Task: estimate the AM05 result for CaHfNi2C2 (P-4m2).
Answer: calculated Eg 0.00 eV

Task: estimate the Stillinger-Weber (force field) result for trigonal Zn4S2SeTe (P3m1, no. 156) (+3% uniaxial strain along [0001]).
Answer: ΔE vs. the undeformed cell 5.874 meV/atom and axial stress under uniaxial loading (tensile positive) 2.660 GPa